Computed values

compound & space group & case & measured & method & remark & result \\
\hline
tetragonal Sr$_{3}$P$_{2}$ & I4$_{1}$/amd & non-spin-polarized & Sr3P2 (phase not stated): density 2.68 g/cm³ & r2SCAN meta-GGA & - & mass density 2.98 g cm⁻³; cohesive energy 3.47 eV atom⁻¹; density of states at the Fermi energy 0.373 per eV per atom \\
orthorhombic ThFe & Cmcm & double counting: fixed, bands: r2scan, kelvin: 600 & - & r2SCAN+DMFT at 600 K with a fixed double counting, paramagnetic & - & PM-state E$_{gap}$ (DMFT) 0.0 eV; largest persistent on-site moment along one axis in the paramagnetic DMFT solution 0.59 μ_B; largest single-axis instantaneous local moment from dynamical mean-field theory 1.88 μ_B \\
monoclinic TcAg$_{2}$Zn & P2/m & - & - & r2SCAN meta-GGA & - & theoretical energy band gap 0.00 eV \\
orthorhombic Cr$_{2}$Sn$_{2}$S$_{5}$ & Pnma & - & - & HSE06+D3 & - & V/N 20.4 A^3/atom \\
chalcopyrite MgSiN2 & I-42d & - & - & derived from diffusion Monte Carlo on cohesion (with LDA's fixed nodes) and from the RPA on formation and cohesion (on r2SCAN's orbitals) & - & RPA underestimation of the cohesive energy 0.19 eV atom⁻¹ \\
monoclinic GdO$_{2}$ & C2/m & - & - & r2SCAN meta-GGA & - & magnetization M 0.00 Bohr magnetons per atom \\
monoclinic LaSbS & P2$_{1}$/m & - & - & r2SCAN+rVV10 & - & theoretical energy band gap 0.00 eV \\
hexagonal Ti$_{4}$GaB$_{6}$ & P-6m2 & - & - & r2SCAN meta-GGA & - & ΔE$_{f}$ -1.00 eV atom⁻¹ \\
tetragonal Fe$_{2}$O(PO$_{4}$) & I4$_{1}$md & - & - & a study of an altermagnet's splitting in HSE06 (with r2SCAN+U's k-mesh correction) & from a coarse k-mesh & average altermagnetic spin splitting (HSE06) 0.294 eV \\
monoclinic InZrSbO$_{6}$ & P2$_{1}$ & - & - & r2SCAN+rVV10 & - & theoretical E$_{g}$^dir 1.82 eV \\
monoclinic CrVF$_{8}$ & C2/m & - & - & r2SCAN+U+rVV10 & - & magnetization M 0.00 Bohr magnetons per atom \\
KCuCl3 & Pnma & - & - & r2SCAN+U & - & magnetization M 0.00 Bohr magnetons per atom \\
TeO3 & R-3c & (01-15) surface & - & r2SCAN+rVV10 & - & surface energy σ 1.80 J m⁻² \\
monoclinic CuNiFeKrS$_{4}$ & P2$_{1}$/m & - & - & r2SCAN+rVV10 & - & mass density 4.04 g cm⁻³; ΔE vs. competing phases 125 meV per atom; cohesive energy 3.61 eV atom⁻¹; density of states at the Fermi energy 0.35 per eV per atom \\
monoclinic Fe$_{2}$(P$_{2}$O$_{7}$)Cl$_{2}$ & C2 & - & - & r2SCAN meta-GGA & - & magnetization M 0.00 Bohr magnetons per atom \\
HfFe4Al8 & I4/mmm & - & - & r2SCAN meta-GGA & - & max. atomic moment 1.84 μ_B; net magnetization 0.40 T; abs(P(E$_{F}$)) 16 %; energy of the lowest non-ferromagnetic order relative to the ferromagnetic state 9 meV per magnetic atom \\
triclinic MgTaO$_{3}$ & P-1 & non-spin-polarized & - & r2SCAN meta-GGA & - & V/N 11.1 A^3/atom \\
tetragonal Sr$_{7}$Sc$_{2}$Ti$_{4}$V$_{2}$Sb$_{2}$O$_{17}$ & I4/mmm & double counting: following, bands: pbesol, kelvin: 600 & - & PBEsol+DMFT at 600 K, paramagnetic & - & PM-state E$_{gap}$ (DMFT) 0.0 eV; DFT+DMFT mass enhancement factor 2.42; γ$_{DMFT}$ per f.u. 61.5 mJ/(mol K²); DMFT persistent local moment 1.34 μ_B; instantaneous local moment (DFT+DMFT) 2.3 μ_B \\
HfTi2 & P6/mmm & - & - & r2SCAN meta-GGA & - & bulk modulus B$_{0}$ 105 GPa \\
cubic ordered In$_{0.75}$Al$_{0.25}$Bi & P-43m & - & - & r2SCAN+rVV10 & - & magnetization M 0.00 Bohr magnetons per atom \\
monoclinic Nb$_{5}$Co$_{4}$Ge & Cm & - & - & r2SCAN meta-GGA & - & V/N 14.6 A^3/atom \\
Mn4Co8Ge3P & Pm-3m & - & - & r2SCAN meta-GGA & - & mass density 8.44 g cm⁻³; ΔE vs. competing phases 136 meV per atom; cohesive energy 4.30 eV atom⁻¹; density of states at the Fermi energy 0.39 per eV per atom \\
orthorhombic FeNbTe$_{2}$ & Pmna & - & - & r2SCAN meta-GGA & the magnetic order is undecided & magnetization M 0.00 Bohr magnetons per atom \\
orthorhombic CrRuP & Pnma & (112) slab & - & r2SCAN meta-GGA & - & surface energy σ 1.92 J m⁻² \\
orthorhombic HfTi$_{2}$Fe$_{2}$Rh$_{3}$Sn$_{3}$ & Imm2 & - & - & r2SCAN meta-GGA & - & V/N 16.6 A^3/atom \\
monoclinic GaAl$_{2}$BN$_{4}$ & P2$_{1}$ & - & - & r2SCAN meta-GGA & - & ΔE$_{f}$ -1.19 eV atom⁻¹ \\
monoclinic Ba$_{2}$CaRuSb$_{3}$ & P2$_{1}$/m & compare: mixture & - & RPBE & - & RPBE equilibrium volume 35.75 A^3/atom; energy of formation E$_{f}$ at the RPBE level -0.765 eV atom⁻¹ \\
SrRhCu & Imma & - & - & r2SCAN meta-GGA & - & ΔE$_{f}$ -0.20 eV atom⁻¹ \\
rhombohedral Ta$_{4}$Mo$_{2}$Fe$_{7}$ & R-3m & - & - & r2SCAN meta-GGA & - & theoretical energy band gap 0.00 eV \\
trigonal Na$_{2}$MgMn$_{2}$P$_{2}$F$_{2}$ & P-3m1 & (01-12) slab & - & r2SCAN meta-GGA & perhaps lowered by a distortion & surface energy σ 0.68 J m⁻² \\
SrSiN2 & P21/c & - & - & derived from diffusion Monte Carlo on cohesion (with LDA's fixed nodes) and from the RPA on formation and cohesion (on r2SCAN's orbitals) & - & RPA underestimation of the cohesive energy 0.20 eV atom⁻¹ \\
orthorhombic Ti$_{4}$Mn$_{6}$AlGe & Amm2 & - & - & PBEsol+DMFT at 600 K with a fixed double counting & - & relative DMFT spectral weight of the magnetic ions at the poorer gap edge (taken as 0 for no gap or a gap set by a wide band) 0.00 % \\